At the DFT-LDA level, Ag3CdNiSe4 (P-43m) (under uniaxial strain of +0.5% in the [001] direction) shows a D(E) averaged from about 0.2 eV below to about 0.2 eV above EF of 0.778 states/eV per atom, a near-EF spin polarization of -0.69 % and a largest single-site spin moment (m_max) of 0.587 μB.

According to SCAN, Ba4HfO6 (R-3c) (+1% isotropic strain within the (0001) plane) has a calculated direct gap Eg,dir of 3.392 eV.

According to r2SCAN meta-GGA, CuGaS2 (Pmm2) has a crystallographic density Dx of 4.415 g/cm3 and an average nearest-neighbor distance of 2.288 Å. In experiments on CuGaS2 (gallite, I-42d), the density is 4.4 g/cm³.

At the SCAN level, ordered Ga0.5In0.5N (R-3m) shows a V/N of 11.0 A^3/atom.

According to GGA-PBE, fluorite-type FeSi2 (remark: doubtful) has a net magnetization of 0.09 μ_B/atom.

According to MACE-MPA-0 (machine-learned potential), NbNi4 (I4/m) has a second-order elastic constant C44 of 117.7 GPa, a Hill-averaged Poisson ratio of 0.322, a polycrystalline P-wave velocity of 5.994 km/s, an isotropic aggregate VS of 3.074 km/s and a ΘD (elastic) of 445.2 K.

At the GGA-PBE level, Hf3SnO8 (P-43m) (remark: doubtful) shows a directionally averaged hole effective mass (harmonic mean) of 2.232 mₑ.

At the DFT-LDA level, ordered CsPbCl0.5Br2.5 (Fmm2) shows a formation energy from the elements of -1.61 eV per atom.

According to GGA-PBE, ordered Ba0.5Ca0.5Cd2Sb2 (P2/m) has a bulk modulus K of 37 GPa.

At the MACE-MPA-0 (machine-learned potential) level, Zn3SiSe (P3m1) shows a V/N of 21.5 A^3/atom.

At the GGA-PBE level, NbMoCo6 (P-6m2) shows a formation energy from the elements of -0.13 eV per atom.

At the PET-OMat-S (machine-learned potential) level, As3Se2S (P-3m1) (remark: doubtful: it relaxed to a cell whose proportions differ from the given one's by over 8%) shows a V/N of 20.9 A^3/atom.